Task: estimate the DFT (r2SCAN) result for an O atom (bonded to 1 In, 1 Ga and 1 Zn; 3.04 Å from the defect) at an O vacancy (charge +2; the missing O was bonded to 1 In, 1 Ga and 1 Zn; nearest metals In at 2.2 Å, Zn at 2.2 Å, Ga at 2.8 Å, Zn at 3.1 Å and In at 3.5 Å) in amorphous InGaZnO4 of low density (5.24 g/cm³) (remark: such values missed their lab check; a learned potential made the glass; includes a lasting rearrangement of the glass).
Answer: NQCC C_Q for ¹⁷O 5.15 MHz and electric-field-gradient (EFG) asymmetry η 0.58